DFT results

Task: estimate the ωB97M-V//ωB97X-D3(BJ) result for the gas-phase dissociation GaCl2(NEtMe)⁻ → GaCl(NEtMe)⁻ + Cl (remark: not checked against measurements).
Answer: dissociation energy at 0 K 3.14 eV

Q: What does DFT (r2SCAN) give for polar orthorhombic (Pca21) ZrO2 with Be on 3.12% of the cation sites and compensating vacancies on 1.56% of the O sites ((001) growth plane, +2% biaxial strain, disorder represented by a single quasi-random Zr31BeO63 supercell) (remark: not checked against measurements)?
A: The lattice constant a is 5.391 Å, the lattice constant b is 5.191 Å and the lattice constant c is 5.040 Å.

Q: What does scalar-relativistic Hartree-Fock give for an isolated Na⁰–Sb⁰ atom pair (lowest state found, referenced to the free atoms) (remark: not checked against measurements)?
A: The interaction energy (1.8 Å apart) is 6.357 eV, the interaction energy (2 Å apart) is 3.455 eV, the interaction energy (2.2 Å apart) is 1.679 eV, the interaction energy (2.4 Å apart) is 0.560 eV and the interaction energy (2.6 Å apart) is -0.014 eV.

Task: estimate the r2SCAN+rVV10 result for the reaction SiH2(NEt2)2 → C8H21N2Si* + H* (by C-H scission; SiH2(NEt2)2 = bis(diethylamino)silane) at a full inhibitor layer of butanethiol (bound by BuSH → C4H9S* + ½ H2; 5.9 per nm²), less one molecule per cell, on bare Mo(110) slab (in-plane cell area 1.54 nm²) (remark: not checked against measurements).
Answer: reaction energy (from the separated reactants to the adsorbed products) 0.08 eV

Task: estimate the transition-state theory on r2SCAN+rVV10 result for the reaction Na-O + H2O → Na-OH + H-O of one molecule with one Na-O bond in amorphous Na2Si2O5 network (for cleavage of one typical Na–O bond of length 2.33 Å, Na center bound to 5 O, departing O bound to 1 Si and 3 Na, angles at O of 94°, 101° and 113° to the bond) (remark: not checked against measurements; a learned potential made the glass; other bonds change too; may be several orders of magnitude too high; the search is unsure in glasses with a metal; the attacked bond doesn't fully break; no tunnelling or back reaction).
Answer: log10 of the rate constant in s⁻¹ (once the molecule is beside the bond, 25 °C) -10.4 and log10 of the rate per bond in s⁻¹ (in equilibrium with the gas at 1 bar, 25 °C) -10.4

Task: estimate the PBE0-D3(BJ)/SMD//B3LYP-D4 result for the Si–O bond-breaking reaction of the H2F3⁻ anion with the silylated oxide or low-κ film model cluster Si(CH3)3-OSi(OH)3 in water (reactants plus 3 explicit H2O, etchant conc. 1 M, direct non-adduct route) (remark: this method missed its lab check).
Answer: Gibbs energy of the reactant complex relative to the separated reactants (25 °C) 8.3 kJ/mol, Gibbs energy of the transition state relative to the separated reactants (Si-F forms, Si-O breaks and 2 H transfers, 25 °C) 88.0 kJ/mol and Gibbs energy of the product complex relative to the separated reactants (25 °C) 9.7 kJ/mol

Task: estimate the scalar-relativistic r2SCAN result for an isolated pair of neutral Ga and Ir atoms (lowest electronic state found, the interaction energy over the bare nuclei's repulsion) (remark: not checked against measurements; lacks spin-orbit coupling, which matters here).
Answer: screening function (1 Å apart) 0.00513, screening function (1.1 Å apart) 0.00352, screening function (1.2 Å apart) 0.00240, screening function (1.3 Å apart) 0.00161, screening function (1.4 Å apart) 0.00105 and screening function (1.5 Å apart) 0.000655

Q: What does r2SCAN+rVV10 give for Ba4Zr3O10 [I4/mmm] (remark: this method missed its lab check)?
A: The calculated band gap is 3.7 eV.

Q: What does ωB97X-D3(BJ) give for gaseous SeMe(NHMe)⁺ (doublet, cation of: methyl(methylamido)selenium)?
A: The zero-point energy is 2.510 eV.

Q: What does r2SCAN on HSE06 geometries give for a C substitutional on O in hexagonal lanthanum oxide [P-3m1, trigonal] (charge -1, spin 1/2, on the O site with 6 La at a mean 2.73 Å, about D3d symmetry, nucleus: O with 4 La at 2.35 to 2.43 Å, 5.07 Å from the atom with the most spin, mean of 6 alike) (remark: in a test radical the isotropic part was over 25% off the all-electron value)?
A: The isotropic ¹⁷O hyperfine coupling a is -3.26 MHz and the axial ¹⁷O hyperfine coupling b (A∥ = a + 2b) is -0.99 MHz.

Task: estimate the RPBE result for cobalt aluminide (CoAl) [Pm-3m, cubic].
Answer: lattice constant a 2.873 Å
In the lab, it shows a = 2.86 Å (CsCl type).

Q: What does CCSD(T)//ωB97X-D3(BJ) give for the gas-phase ligand exchange ScBr3 + BH3 → ScHBr2 + BH2Br (remark: not checked against measurements)?
A: The reaction enthalpy at 298 K is 137.9 kJ/mol.

Task: estimate the rev-vdW-DF2 result for solid Rh(C5H4NO2)(CO)2 (C5H4NO2 has SMILES O=c1ccccn1[O-]) (molecular solid crystallizing in P21/c, primitive cell containing 4 formula units).
Answer: density 2.255 g/cm³ and lattice constant along the unique axis 10.828 Å

Task: estimate the PBE0-D3(BJ)//ωB97X-D3(BJ) result for the gas-phase dissociative ionization e⁻ + C6H5I → C6H4I⁺ (SMILES Ic1[c]cccc1) + H + 2 e⁻ (parent molecule: iodobenzene).
Answer: thermochemical threshold energy at 0 K 13.03 eV

Task: estimate the DFT (PBEsol) result for interstitial H in cubic BAs [F-43m] (in the lowest form on its migration path) (remark: not checked against measurements).
Answer: lowest principal value of the elastic dipole (positive if it expands the crystal) (charge -1, Fermi level at the valence band top) 3.2 eV, middle principal value of the elastic dipole (positive if it expands the crystal) (charge -1, Fermi level at the valence band top) 3.2 eV and highest principal value of the elastic dipole (positive if it expands the crystal) (charge -1, Fermi level at the valence band top) 8.3 eV

Task: estimate the optB88-vdW//r2SCAN+rVV10 result for RuO4 adsorbed on a full inhibitor layer of trichloro(propyl)silane (bound by Si(nPr)Cl3 → SiC3H7Cl2* + Cl*; 2.0 per nm²) on bare Cu(111) slab (in-plane cell area 1.48 nm²) (remark: not checked against measurements; it binds more strongly between the inhibitors).
Answer: molecular adsorption energy (negative if bound) -0.68 eV

Q: What does r2SCAN+rVV10//rev-vdW-DF2 give for the reaction I2* → 2 I* on Al/Ni-terminated NiAl(110) (remark: the same calculation in rev-vdW-DF2 missed its lab check; no saddle, as the path falls straight to the products; a reactant or product has no intact minimum)?
A: The energy of the proposed path's top relative to the gas-phase reactant is -2.89 eV.

Q: What does DFT (PBEsol) give for TiO2 (anatase, 8 f.u. cell, 1 Sn in place of Ti) ((001) film at +2% biaxial strain, space group P2, the ideal anatase cell's axes a ≤ b, single domain at 0 K and fixed strain) (remark: the same calculation in r2SCAN+rVV10 missed its lab check; functionals disagree on whether it's polar; the cell is polar, so this may be a frozen ferroelectric's response)?
A: The permittivity between fields of ±1 MV/cm (normal to the film) is 29.4, the polarization induced by 1 MV/cm (normal to the film) is 2.52 μC/cm² and the energy density stored at 1 MV/cm (normal to the film) is 1.26 J/cm³.

Task: estimate the PBEsol on rescaled r2SCAN geometries result for an interstitial Cl atom in Ru2Al3 [I4/mmm, tetragonal] (ground-state configuration, Cl adjacent to 2 Al and 4 Ru, Cl2 gas as the Cl reservoir) (remark: not checked against measurements).
Answer: solution energy (without zero-point energy) 3.85 eV and solution energy (with zero-point energy from r2SCAN) 3.90 eV

Task: estimate the ωB97M-V//ωB97X-D3(BJ) result for the gas-phase dissociation TaCl4(OiPr)⁺ → TaCl3(OiPr)⁺ + Cl (remark: not checked against measurements).
Answer: dissociation energy at 0 K 0.54 eV

Task: estimate the DFT (r2SCAN) result for a freestanding 0.71 nm (111) film of scandium trialuminide (Al3Sc) [Pm-3m, cubic] (3 atomic layers thick, top surface covered by an ordered oxygen overlayer at 3.5 atoms nm⁻²) (remark: this method missed its lab check on elements' work functions).
Answer: work function (mean of the top and bottom faces) 4.29 eV

Q: What does DFT (r2SCAN) give for a Zn atom (bonded to 3 O; 2.50 Å from the defect) at interstitial H (charge -1; as a hydroxyl; nearest metals Zn at 2.5 Å, Zn at 2.5 Å, Zn at 2.6 Å, Zn at 2.8 Å and Zn at 3.0 Å) in non-crystalline In–Ga–Zn oxide with [In]:[Ga]:[Zn] = 1:3:6 (remark: such values missed their lab check; a learned potential made the glass; it may ionize in a larger cell; metals trap two of the electrons, and in HSE06 such forms are almost never as stable as charge +1)?
A: The quadrupole coupling C_Q of ⁶⁷Zn is 18.2 MHz and the field-gradient asymmetry η is 0.56.

Q: What does DFT (PBEsol) give for molybdenum disilicide (MoSi2) [I4/mmm, tetragonal] (C11b-type, under equal biaxial tensile strains in (100), zero stress normal to the plane) (remark: not checked against measurements; in r2SCAN an instability sets in before the peak)?
A: The ideal biaxial strength (first peak of the true stress) is 30.6 GPa and the engineering biaxial strain at the peak stress is 12 %.

Task: estimate the DFT (r2SCAN) result for an Al substitutional on Si in beta-silicon nitride.
Answer: distance from the Al atom to its nearest neighbour, N (charge 0) 1.82 Å and displacement of the Al atom from the lattice site (charge 0) 0.06 Å

Q: What does ωB97M-V//ωB97X-D3(BJ) give for the gas-phase ion-pair formation e⁻ + nPrCHO → CH3CH2CHCHO⁺ (rearranged) + H⁻ + e⁻ (parent molecule: butanal) (remark: not checked against measurements)?
A: The thermochemical threshold energy at 0 K is 9.82 eV.

Task: estimate the transition-state theory on r2SCAN+rVV10 result for the reaction O-H* + Hf(NMe2)4 → O-Hf(NMe2)3* + HNMe2 (Hf(NMe2)4 = tetrakis(dimethylamido)hafnium) at a full inhibitor layer of 1,3-diisopropylimidazol-2-ylidene (bound by IiPr + H* → C9H17N2*; 0.7 per nm²) on amorphous SiO2 with 4.1 OH per nm² (1.45 nm² cell, gas at 10 Pa) (remark: not checked against measurements; from a constrained structure, not a true saddle; one patch of a glass that a learned potential made; the slab has a lower form; with estimated vibrations).
Answer: log10 of the net rate per site in s⁻¹, ignoring competing reactions (150 °C) 4.1, log10 of the net rate per site in s⁻¹, ignoring competing reactions (250 °C) 4.1 and log10 of the net rate per site in s⁻¹, ignoring competing reactions (350 °C) 3.4

Q: What does rev-vdW-DF2 give for cod adsorbed on Ru(0001) (cod: 1,5-cyclooctadiene) (remark: this method missed its lab check)?
A: The adsorption energy (negative if bound) is -2.36 eV and the formation energy (against CH4(g) and H2(g)) is 5.82 eV.

Q: What does DFT (r2SCAN) give for an O atom (bonded to 3 Ga; 3.96 Å from the defect) at interstitial H (charge -1; as a hydroxyl; nearest metals Ga at 2.3 Å, In at 2.5 Å, In at 2.7 Å, In at 2.9 Å and Zn at 3.2 Å) in non-crystalline In–Ga–Zn oxide with [In]:[Ga]:[Zn] = 2:2:1 (remark: not checked against measurements; a learned potential made the glass; metals trap two of the electrons, and in HSE06 such forms are almost never as stable as charge +1; without the cell's charged background, about 0.2 eV higher per unit of positive charge; with the core hole its sign may differ)?
A: The initial-state O 1s binding-energy shift (relative to its element's mean in the defect-free film) is 0.41 eV and the initial-state O 1s binding-energy shift (relative to the same atom without the defect) is -0.16 eV.

Q: What does hybrid DFT (HSE06) give for a Ru substitutional on Ta in orthorhombic tantalum(V) nitride (8f position, 6-fold N coordination at mean distance 2.09 Å, μi set to the elemental phases) (remark: a hybrid suits this metal reservoir poorly; not checked against measurements)?
A: The formation energy with Fermi level in mid gap is 6.08 eV, the most stable charge with Fermi level in mid gap is 0.00 e, the formation energy with Fermi level at valence band top (charge +3) is 3.49 eV, the formation energy with Fermi level at valence band top (charge 0) is 6.08 eV, the formation energy with Fermi level at valence band top (charge -1) is 7.31 eV and the formation energy with Fermi level at valence band top (charge -2) is 8.85 eV.

Task: estimate the PBE0-D3(BJ)/SMD//B3LYP-D4 result for the aqueous cleavage of the Si-N bond of Si(NHSiH3)2F-NHSiH3 (a cluster model of silicon nitride) by water (helped by ethylenediamine) (3 further explicit waters, etchant at 1 mol/L, a second alternative to the lowest path found, associative path) (remark: this method missed its lab check; ωB97M-V's Si-N barriers are far below those from measured etch rates).
Answer: Gibbs energy barrier at 25 °C (largest rise from the reactants or any minimum reached first) 52.5 kJ/mol

Q: What does optB88-vdW//rev-vdW-DF2 give for NH3 on the Si-terminated (111) surface of CoSi2 (remark: the same calculation in rev-vdW-DF2 missed its lab check on binding energies)?
A: The harmonic free energy of adsorption at 10 Pa (200 °C) is 0.31 eV, the harmonic free energy of adsorption at 10 Pa (300 °C) is 0.53 eV and the harmonic free energy of adsorption at 10 Pa (400 °C) is 0.75 eV.

Q: What does LAK on r2SCAN geometries give for an In atom (neighbours O at 2.05, 2.09, 2.14, 2.15 and 2.28 Å; nearest metal Zn at 2.83 Å; 4.32 Å from the defect) at an O vacancy (charge +1; the missing O was bonded to 1 In, 1 Ga and 1 Zn; nearest metals In at 2.0 Å, Zn at 2.0 Å, Ga at 2.6 Å, Ga at 3.2 Å and In at 3.8 Å) in a-InGaZnO4 cooled at a rate of 3 × 10¹² K/s (remark: a learned potential made the glass; it may ionize in a larger cell; this form is never the stable one in HSE06)?
A: The net s spin on the atom (in its PAW sphere) is 0.003 electrons, the net p spin on the atom (in its PAW sphere) is 0.001 electrons and the net d spin on the atom (in its PAW sphere) is 0.000 electrons.